{"compound": "potassium orthogermanate", "space_group": "P1̄", "method": "r²SCAN", "one-dimensional r.m.s. amplitude of vibration of potassium atoms at 0 K [angstrom]": 0.062, "one-dimensional r.m.s. amplitude of vibration of germanium atoms at 0 K [angstrom]": 0.040, "one-dimensional r.m.s. amplitude of vibration of oxygen atoms at 0 K [angstrom]": 0.068}
{"compound": "omega-zirconium", "space_group": "P6/mmm", "method": "r²SCAN", "one-dimensional r.m.s. amplitude of vibration of zirconium atoms at 0 K [angstrom]": 0.039}
{"compound": "yttrium tungsten nitride YWN₃", "space_group": "Cmcm", "method": "r²SCAN", "one-dimensional r.m.s. amplitude of vibration of yttrium atoms at 0 K [angstrom]": 0.035, "one-dimensional r.m.s. amplitude of vibration of tungsten atoms at 0 K [angstrom]": 0.027, "one-dimensional r.m.s. amplitude of vibration of nitrogen atoms at 0 K [angstrom]": 0.054}
{"compound": "magnesium nickel tungsten oxide Mg₂NiWO₆", "space_group": "R3", "method": "r²SCAN+U", "one-dimensional r.m.s. amplitude of vibration of magnesium atoms at 0 K [angstrom]": 0.050, "one-dimensional r.m.s. amplitude of vibration of nickel atoms at 0 K [angstrom]": 0.039, "one-dimensional r.m.s. amplitude of vibration of tungsten atoms at 0 K [angstrom]": 0.026, "one-dimensional r.m.s. amplitude of vibration of oxygen atoms at 0 K [angstrom]": 0.053}
{"compound": "copper rhodium fluoride CuRhF₆", "space_group": "R3̄", "method": "r²SCAN", "one-dimensional r.m.s. amplitude of vibration of copper atoms at 0 K [angstrom]": 0.038, "one-dimensional r.m.s. amplitude of vibration of rhodium atoms at 0 K [angstrom]": 0.032, "one-dimensional r.m.s. amplitude of vibration of fluorine atoms at 0 K [angstrom]": 0.060}
{"compound": "Zn₃GaB₆PO₁₂", "space_group": "R3m", "method": "r²SCAN", "one-dimensional r.m.s. amplitude of vibration of zinc atoms at 0 K [angstrom]": 0.041, "one-dimensional r.m.s. amplitude of vibration of gallium atoms at 0 K [angstrom]": 0.037, "one-dimensional r.m.s. amplitude of vibration of boron atoms at 0 K [angstrom]": 0.048, "one-dimensional r.m.s. amplitude of vibration of phosphorus atoms at 0 K [angstrom]": 0.045, "one-dimensional r.m.s. amplitude of vibration of oxygen atoms at 0 K [angstrom]": 0.049}
{"compound": "potassium praseodymium telluride KPrTe₄", "space_group": "P4/nbm", "method": "r²SCAN+rVV10", "one-dimensional r.m.s. amplitude of vibration of potassium atoms at 0 K [angstrom]": 0.067, "one-dimensional r.m.s. amplitude of vibration of praseodymium atoms at 0 K [angstrom]": 0.038, "one-dimensional r.m.s. amplitude of vibration of tellurium atoms at 0 K [angstrom]": 0.042}
{"compound": "yttrium palladium sulfide YPd₃S₄", "space_group": "Pm3̄n", "method": "r²SCAN", "one-dimensional r.m.s. amplitude of vibration of yttrium atoms at 0 K [angstrom]": 0.047, "one-dimensional r.m.s. amplitude of vibration of palladium atoms at 0 K [angstrom]": 0.040, "one-dimensional r.m.s. amplitude of vibration of sulfur atoms at 0 K [angstrom]": 0.049}
{"compound": "BaCaSbF7", "space_group": "P21/c", "method": "r²SCAN", "one-dimensional r.m.s. amplitude of vibration of barium atoms at 0 K [angstrom]": 0.042, "one-dimensional r.m.s. amplitude of vibration of calcium atoms at 0 K [angstrom]": 0.050, "one-dimensional r.m.s. amplitude of vibration of antimony atoms at 0 K [angstrom]": 0.038, "one-dimensional r.m.s. amplitude of vibration of fluorine atoms at 0 K [angstrom]": 0.071}
{"compound": "yttrium vanadium selenide YVSe₄", "space_group": "P1̄", "method": "r²SCAN+rVV10", "one-dimensional r.m.s. amplitude of vibration of yttrium atoms at 0 K [angstrom]": 0.044, "one-dimensional r.m.s. amplitude of vibration of vanadium atoms at 0 K [angstrom]": 0.044, "one-dimensional r.m.s. amplitude of vibration of selenium atoms at 0 K [angstrom]": 0.049}
{"compound": "MgCoGe2O6", "space_group": "P-1", "method": "r²SCAN+U", "one-dimensional r.m.s. amplitude of vibration of magnesium atoms at 0 K [angstrom]": 0.051, "one-dimensional r.m.s. amplitude of vibration of cobalt atoms at 0 K [angstrom]": 0.040, "one-dimensional r.m.s. amplitude of vibration of germanium atoms at 0 K [angstrom]": 0.034, "one-dimensional r.m.s. amplitude of vibration of oxygen atoms at 0 K [angstrom]": 0.054}
{"compound": "andradite (Ca₃Fe₂Si₃O₁₂)", "method": "r²SCAN+U", "one-dimensional r.m.s. amplitude of vibration of calcium atoms at 0 K [angstrom]": 0.045, "one-dimensional r.m.s. amplitude of vibration of iron atoms at 0 K [angstrom]": 0.038, "one-dimensional r.m.s. amplitude of vibration of silicon atoms at 0 K [angstrom]": 0.039, "one-dimensional r.m.s. amplitude of vibration of oxygen atoms at 0 K [angstrom]": 0.052}
{"compound": "Ag2AlBO4", "space_group": "I-4", "method": "r²SCAN", "one-dimensional r.m.s. amplitude of vibration of silver atoms at 0 K [angstrom]": 0.045, "one-dimensional r.m.s. amplitude of vibration of aluminum atoms at 0 K [angstrom]": 0.043, "one-dimensional r.m.s. amplitude of vibration of boron atoms at 0 K [angstrom]": 0.052, "one-dimensional r.m.s. amplitude of vibration of oxygen atoms at 0 K [angstrom]": 0.056}
{"compound": "calcite lutetium borate", "method": "r²SCAN", "one-dimensional r.m.s. amplitude of vibration of lutetium atoms at 0 K [angstrom]": 0.031, "one-dimensional r.m.s. amplitude of vibration of boron atoms at 0 K [angstrom]": 0.051, "one-dimensional r.m.s. amplitude of vibration of oxygen atoms at 0 K [angstrom]": 0.056}
{"compound": "scheelite-type gadolinium vanadate", "method": "r²SCAN", "one-dimensional r.m.s. amplitude of vibration of gadolinium atoms at 0 K [angstrom]": 0.031, "one-dimensional r.m.s. amplitude of vibration of vanadium atoms at 0 K [angstrom]": 0.037, "one-dimensional r.m.s. amplitude of vibration of oxygen atoms at 0 K [angstrom]": 0.058}
{"compound": "RbSb2", "space_group": "C2/m", "method": "r²SCAN+rVV10", "one-dimensional r.m.s. amplitude of vibration of rubidium atoms at 0 K [angstrom]": 0.059, "one-dimensional r.m.s. amplitude of vibration of antimony atoms at 0 K [angstrom]": 0.046}
{"compound": "silver indium tungstate", "space_group": "C2/c", "method": "r²SCAN", "one-dimensional r.m.s. amplitude of vibration of silver atoms at 0 K [angstrom]": 0.042, "one-dimensional r.m.s. amplitude of vibration of indium atoms at 0 K [angstrom]": 0.034, "one-dimensional r.m.s. amplitude of vibration of tungsten atoms at 0 K [angstrom]": 0.028, "one-dimensional r.m.s. amplitude of vibration of oxygen atoms at 0 K [angstrom]": 0.056}
{"compound": "BaSc2F8", "space_group": "C2/m", "method": "r²SCAN", "one-dimensional r.m.s. amplitude of vibration of barium atoms at 0 K [angstrom]": 0.036, "one-dimensional r.m.s. amplitude of vibration of scandium atoms at 0 K [angstrom]": 0.041, "one-dimensional r.m.s. amplitude of vibration of fluorine atoms at 0 K [angstrom]": 0.061}
{"compound": "Ca₃Ge₃Mo₂O₁₂", "space_group": "Ia3̄d", "method": "r²SCAN+U", "one-dimensional r.m.s. amplitude of vibration of calcium atoms at 0 K [angstrom]": 0.047, "one-dimensional r.m.s. amplitude of vibration of germanium atoms at 0 K [angstrom]": 0.034, "one-dimensional r.m.s. amplitude of vibration of molybdenum atoms at 0 K [angstrom]": 0.032, "one-dimensional r.m.s. amplitude of vibration of oxygen atoms at 0 K [angstrom]": 0.055}
{"compound": "rhombohedral silver tantalate", "space_group": "R3c", "method": "r²SCAN", "one-dimensional r.m.s. amplitude of vibration of silver atoms at 0 K [angstrom]": 0.045, "one-dimensional r.m.s. amplitude of vibration of tantalum atoms at 0 K [angstrom]": 0.029, "one-dimensional r.m.s. amplitude of vibration of oxygen atoms at 0 K [angstrom]": 0.060}
{"compound": "ZrNF", "space_group": "P21/c", "method": "r²SCAN", "one-dimensional r.m.s. amplitude of vibration of zirconium atoms at 0 K [angstrom]": 0.032, "one-dimensional r.m.s. amplitude of vibration of nitrogen atoms at 0 K [angstrom]": 0.051, "one-dimensional r.m.s. amplitude of vibration of fluorine atoms at 0 K [angstrom]": 0.064}
{"compound": "LaAgSnSe3", "space_group": "P21/m", "method": "r²SCAN+rVV10", "one-dimensional r.m.s. amplitude of vibration of silver atoms at 0 K [angstrom]": 0.050, "one-dimensional r.m.s. amplitude of vibration of lanthanum atoms at 0 K [angstrom]": 0.038, "one-dimensional r.m.s. amplitude of vibration of tin atoms at 0 K [angstrom]": 0.046, "one-dimensional r.m.s. amplitude of vibration of selenium atoms at 0 K [angstrom]": 0.045}
{"compound": "LaSiO3F", "space_group": "P-62c", "method": "r²SCAN", "one-dimensional r.m.s. amplitude of vibration of lanthanum atoms at 0 K [angstrom]": 0.034, "one-dimensional r.m.s. amplitude of vibration of silicon atoms at 0 K [angstrom]": 0.041, "one-dimensional r.m.s. amplitude of vibration of oxygen atoms at 0 K [angstrom]": 0.059, "one-dimensional r.m.s. amplitude of vibration of fluorine atoms at 0 K [angstrom]": 0.062}
{"compound": "o-zirconium ruthenium phosphide", "method": "r²SCAN", "one-dimensional r.m.s. amplitude of vibration of zirconium atoms at 0 K [angstrom]": 0.035, "one-dimensional r.m.s. amplitude of vibration of ruthenium atoms at 0 K [angstrom]": 0.033, "one-dimensional r.m.s. amplitude of vibration of phosphorus atoms at 0 K [angstrom]": 0.044}